Computed values

PET-OMat-S (machine-learned potential) gives BaSrZrMnO6 (Pmmm) (remark: not the ground state; doubtful: the cell and its end members may not have kept one structure) an energy relative to the composition-weighted average of Sr₂ZrMnO₆ and Ba₂ZrMnO₆ in their P4/mmm forms of 3.835 meV atom⁻¹.